Simulation summary

Within DFT-PBE, a sheet of WReO6 (remark: doubtful) is found to have a work function Φ of 5.71 eV.
A 2D form of ZrSnSe₄ was studied in DFT (r2SCAN), where its work function Φ equals 6.14 eV.